Simulation summary

Task: estimate the DFT-r2SCAN result for P substituting for C in HfTiC2 (space group R-3m) (1 in 14).
Answer: DOS near EF (about ±0.4 eV) 0.150 states/eV per atom

Q: What does DFT-r2SCAN give for a 2D form of HfSnS2Se2 (remark: doubtful)?
A: The DOS near EF (about ±0.4 eV) is 0.083 states/eV per atom.

Task: estimate the DFT-PBEsol result for a Zn-for-Pt substitution in L12 TiPt3 (space group Pm-3m) (1 out of 24) (remark: doubtful).
Answer: DOS near EF (about ±0.4 eV) 0.615 states/eV per atom

Q: What does WC give for Pd3AgCu2Sn2 (space group Pm)?
A: The DOS near EF (about ±0.4 eV) is 0.374 states/eV per atom.

Task: estimate the DFT-PBE result for a neutral S-on-Se antisite defect in Hf2S3Se (space group P3m1) (24-atom simulation cell) (remark: doubtful).
Answer: DOS near EF (about ±0.4 eV) 0.169 states/eV per atom

Task: estimate the DFT-r2SCAN result for a Ta-for-Nb substitution in NbS (space group P-6m2) (12.5% Ta substitution).
Answer: DOS near EF (about ±0.4 eV) 0.575 states/eV per atom

In the lab, Fe (Im-3m) shows an ordered moment of 2.18 μB (for Fe, spin moment, 3d plus 4s, neutron diffraction).
Task: estimate the DFT-PBEsol result for bcc Fe.
Answer: DOS near EF (about ±0.4 eV) 0.926 states/eV per atom, spin polarization near EF 35.50 % and highest spin moment of any atom 2.126 Bohr magnetons

Task: estimate the DFT-PBEsol result for YPt5 (space group P6/mmm).
Answer: DOS near EF (about ±0.4 eV) 0.655 states/eV per atom

Q: What does rSCAN give for Ga3SbS4 (space group I4/mmm)?
A: The DOS near EF (about ±0.4 eV) is 0.372 states/eV per atom.

Q: What does r²SCAN+SOC give for AuIn4 (space group I4/mmm)?
A: The DOS near EF (about ±0.4 eV) is 0.397 states/eV per atom.

Q: What does optB88-vdW give for Nb2InC MAX phase (space group P63/mmc)?
A: The DOS near EF (about ±0.4 eV) is 0.457 states/eV per atom.

Q: What does DFT-PBEsol give for Pd2Pt2Al3Ge (space group P1)?
A: The DOS near EF (about ±0.4 eV) is 0.230 states/eV per atom and the mixing enthalpy with respect to R3 Pd4Al3Ge and R3 Pt4Al3Ge is -16.89 meV/atom.